- BaNa2Y (space group P4/mmm): DFT (LDA) calculated band gap 0.00 eV